First-principles data

Q: What does r2SCAN+rVV10 give for Y$_3$InO$_6$ (space group Ibca, #73)?
A: The volume is 14.4 Å^3/atom.

Task: estimate the DFT (r2SCAN) result for Ti5GeSi2 (space group Cmcm).
Answer: net spin moment 0.00 μB/atom

Q: What does r2SCAN+U give for Li$_5$Fe$_3$Ti$_2$O$_{10}$ (space group P-1, #2)?
A: The bulk modulus B$_0$ is 118 GPa.

Q: What does hybrid DFT (HSE06) give for PbGa$_2$O$_5$ (space group Cmcm, #63)?
A: The calculated minimum direct band gap is 2.44 eV and the calculated band gap in the presence of spin-orbit coupling is 2.20 eV.

Q: What does r2SCAN, against HSE06's band edges give for the K interstitial (K$_\text{i}$) in α-BiNbO$_4$?
A: The donor transition level below the conduction band minimum is 0.79 eV, the deepest defect transition level, from the nearer of the VBM and CBM is 0.79 eV and the acceptor ionization energy ΔE$_A$ from the valence band edge is 3.57 eV.

Q: What does DFT (r2SCAN) give for the (100) Mn$_4$N$_3$ surface (space group I4/mmm, #139) (remark: on (100), next to Mn)?
A: The energy barrier for dissociating gaseous H$_2$ on the surface (r²SCAN) is 0.535 eV and the final-state energy for H$_2$ dissociation onto adjacent sites (r2SCAN) is -0.04 eV.

Task: estimate the DFT (PBEsol) result for InHf$_3$N$_2$ (space group P6$_3$/mmc, #194).
Answer: E$_{form}$ -1.36 eV atom⁻¹

Q: What does r2SCAN+rVV10 give for Hg3Te2S (space group Cc)?
A: The calculated band gap is 0.00 eV.